First-principles data

gaseous GeF4(OH2) (name: aquatetrafluorogermanium) was studied in binary-encounter-Bethe (BEB) theory on G0W0 levels//ωB97X-D3(BJ) (remark: not checked against measurements), where its electron kinetic energy at the ionisation cross-section peak (E_peak) equals 110 eV.
(111) cleavage of cubic aluminum phosphide AlP in F-43m (with a stepped cut in a cell of 7.74 × 7.74 Å at 60°) was studied in r2SCAN+rVV10 on r2SCAN geometries (remark: not checked against measurements; may depend on the slab's thickness), where its relaxed W_sep (two-surface total, lowest-energy r2SCAN geometry found) equals 2.67 J/m2.
Within HSE06 on r2SCAN geometries, In2O3:P (Ia-3, [P] = 9.5×10²⁰ cm⁻³, 3.12% of In sites) (periodic array of neutral dopants, site beside 6 O, at the undoped r2SCAN lattice, site symmetry 2, no spin-orbit coupling) (remark: not checked against measurements) is found to have a zone-folding-corrected Fermi velocity ratio vF(doped)/vF(undoped band) of 1.01, a spectral weight of the unfolded band at the Fermi surface of 89 %, a projection of the band onto P atoms at the Fermi surface of 0.6 % and a host band weight on the substitution site before doping (at the Fermi surface) of 1.6 %.
An O atom (bonded to 1 In, 1 Ga and 2 Zn; 3.14 Å from the defect) at an O vacancy holding one H (charge -1; as H on metal; the missing O was bonded to 1 In and 2 Zn; nearest metals Zn at 1.8 Å, Zn at 2.0 Å, In at 2.1 Å, In at 3.3 Å and Ga at 3.4 Å) in amorphous indium gallium zinc oxide with an atomic ratio of In:Ga:Zn = 3:1:2 was studied in DFT (r2SCAN) (remark: not checked against measurements; a learned potential made the glass; it may ionize in a larger cell; metals trap two of the electrons, and in HSE06 such forms are almost never as stable as charge +1; without the cell's charged background, about 0.2 eV higher per unit of positive charge; with the core hole its sign may differ), where its initial-state contribution to the O 1s binding energy shift from the average over O atoms in the defect-free film equals 0.47 eV and its O 1s binding energy shift without final-state effects, relative to the same atom in the absence of the defect equals 0.03 eV.
Within DFT (LDA), an antiparallel bilayer of GaSe-type AlS on PtS2 sliding from AbC AccA to AbC BaaB stacking (sites lettered from the bottom, anions in capitals, strained to a common lattice) (remark: not checked against measurements) is found to have a lattice constant of 3.516 angstrom, a change in the electrostatic potential step (top vacuum minus bottom vacuum) of -123.9 mV, a magnitude of ΔP_2D/2 on switching (out-of-plane dipole per unit area) of 0.548 pC/m, a sliding energy barrier per cell from AbC AccA stacking of 20.68 meV per unit cell, an areal sliding barrier from AbC AccA stacking of 1.931 meV Å⁻² and an energy barrier to sliding out of AbC BaaB stacking of 15.09 meV per unit cell.
C trapped at a vacancy of Si in TaSi2 in P6222 was studied in RPBE on rescaled r2SCAN geometries (remark: not checked against measurements), where its log10 of the vacancy-to-host-atom ratio at which half of the carbon is trapped at 100 °C equals -26.7, its log10 of the vacancy-to-host-atom ratio at which half of the carbon is trapped at 400 °C equals -15.5 and its log10 of the vacancy-to-host-atom ratio at which half of the carbon is trapped at 800 °C equals -10.3.
the reaction Sc(Me-amd)3(g) + 3 SiH2I2(g) → ScSi(s) + 2 SiHI3(g) + 4 C2H2(g) + 4 HCN(g) + 19/2 H2(g) + N2(g) (Me-amd: N,N'-dimethylacetamidinate) was studied in r2SCAN+rVV10//rev-vdW-DF2 (remark: this method missed its lab check, putting depositions too far uphill), where its reaction energy without zero-point or thermal corrections equals 22.44 eV, its reaction Gibbs energy at 200 °C with all gaseous species at partial pressures of 1 bar equals 9.27 eV, its reaction Gibbs energy at 300 °C with all gaseous species at partial pressures of 1 bar equals 7.03 eV and its reaction Gibbs energy at 400 °C with all gaseous species at partial pressures of 1 bar equals 4.76 eV.
A C atom (bonded to 3 H and Hf) of intact adsorbed Hf(MeCp)2Me(OMe) on amorphous SiO2 surface at a coverage of 4.1 F atoms per nm² (coverage 0.69 per nm²) was studied in r2SCAN ΔSCF on r2SCAN+rVV10 geometries (remark: not checked against measurements; one small patch, and a learned potential made the glass; the surface is metastable, as it has a lower form; partly dissociated, with a bond stretched by over 18%), where its core-level C 1s binding-energy shift (relative to C bonded to 3 H and Hf in gaseous Hf(MeCp)2Me(OMe)) equals 0.34 eV, its initial-state part of the C 1s shift (relative to C bonded to 3 H and Hf in gaseous Hf(MeCp)2Me(OMe)) equals 0.94 eV and its final-state (screening) part of the C 1s shift (relative to C bonded to 3 H and Hf in gaseous Hf(MeCp)2Me(OMe)) equals -0.60 eV.
Within DD-r2SCAN, Ti at a substitutional site in cubic diamond (C) (net spin 1 μB at charge +1 and 0 μB at charge 0) (remark: such values missed their lab check) is found to have a vertical emission energy for radiative electron capture at charge state +1 of 5.12 eV and a vertical excitation energy from the VBM to the defect level, initial charge state +1 of 0.47 eV.
The reaction SiHCl3(g) → SiCl3* + H* (dissociative adsorption; SiCl3 goes to the Ge rest atom and H to the Ge adatom) at an adatom and the nearest rest atom (bare Ge and bare Ge) on clean adatom-covered Ge(111)-(2×2) surface (1.66 nm² cell) was studied in r2SCAN+rVV10 (remark: not checked against measurements), where its adsorption energy of the reactant before it reacts (negative values mean binding) equals -0.41 eV, its E(product) − E(separated reactants) equals -0.32 eV and its reaction energy at the most stable site found, from separated reactants to product equals -0.96 eV.
Within HSE06 on r2SCAN geometries, an O atom (bonded to 4 In; 2.89 Å from the defect) at an O vacancy (charge 0; the missing O was bonded to 4 In; nearest metals In at 1.4 Å, In at 2.0 Å, In at 2.4 Å, In at 2.5 Å and Zn at 3.3 Å) in amorphous In-Zn oxide (In:Zn = 1:1) (remark: such values missed their lab check; a learned potential made the glass) is found to have a ¹⁷O QCC (C_Q) of 3.26 MHz.
Within r2SCAN with semicore states, a Ga atom (bonded to 4 O at 1.82 to 1.90 Å) in amorphous gallium zinc oxide with an atomic Ga:Zn ratio of 5:1 (defect-free, quenched sample 8) (remark: such values missed their lab check; a learned potential made the glass) is found to have a NQCC C_Q for Ga-71 of 9.7 MHz.